First-principles data

r2SCAN predicts that Li₁₈ZnNi₃Mn₄(CO₃)₈F₁₈ [P1̄, No. 2] has a mass per unit volume of 3.46 g/cm3 and an energy relative to competing phases of 37 meV/atom.

r2SCAN+U predicts that V₃(BO₃)₂ [Pnnm, No. 58] has a mass per unit volume of 4.10 g/cm3 and an energy relative to competing phases of 16 meV/atom.

r2SCAN predicts that Li₂PtH₂ [I4/mmm, No. 139] has a mass per unit volume of 7.12 g/cm3, an energy relative to competing phases of -29 meV/atom, a cohesive energy per atom of 3.25 eV per atom and a DOS(EF) of 0.09 per eV per atom.

r2SCAN+U predicts that Ag3VO4 [C2/c] has a mass per unit volume of 6.29 g/cm3 and an energy relative to competing phases of -47 meV/atom.